Crystal; Space group; Case; Functional; Remark; Result
monoclinic zirconia; -; cobalt at the zirconium position (Co_Zr), charge 0, spin 5/2, about C1 symmetry, nucleus: O with 3 Zr at 2.13 to 2.30 Å and 1 Co at 2.15 Å, 2.15 Å from the atom with the most spin; DD-PBE0 on HSE06 geometries; -; "Fermi contact hyperfine coupling a_iso of ¹⁷O -8.37 MHz; uniaxial hyperfine constant b of the oxygen-17 nucleus (A∥ = a + 2b) -2.48 MHz; electric quadrupole interaction constant eQV_zz/h of O-17 -1.51 MHz; integrated spin magnetization in the atom's Voronoi volume 0.078 electrons"
gallium phosphide; F4̄3m; P primary knock-on atom (PKA), struck atom bonded to 4 Ga, 39.1 eV transferred, single event, 144 atoms per cell, 0 K, initial momentum along [0.32 -0.48 1], 26° off the direction to a bonded atom, Ga lying 2.1 Å downrange at a lateral offset of 1.0 Å; HSE06 on r2SCAN geometries; not checked against measurements; excess energy of the relaxed damaged cell over the undamaged cell 5.36 eV
fluorine loss from adsorbed NiF₂ (NiF₂* → NiF* + F*) on the Ni/Si-terminated NiSi(010) slab with bulk axes b < a < c; -; -; rev-vdW-DF2; this method missed its lab check; forward activation barrier from the adsorbed reactant 0.08 eV
2H-WSe2 (P63/mmc) with Os on 4.17% of the W sites (6.7×10²⁰ cm⁻³); -; bulk layered crystal, periodic array of neutral dopants, at the undoped r2SCAN+rVV10 lattice, site symmetry mm2, no spin-orbit coupling; r2SCAN on r2SCAN+rVV10 geometries; not checked against measurements; "theoretical average energy of the dopant-induced band in the gap above Ev 0.53 eV; theoretical lower edge of the impurity band (IB) in the bandgap relative to EV 0.40 eV; theoretical upper edge of the in-gap impurity band relative to the VBM 0.61 eV; electron filling of the in-gap dopant band 100 %; percentage osmium character of the dopant-induced band in the gap 22 %; combined contribution of the sites adjacent to the Os dopant to the in-gap defect band 11 %"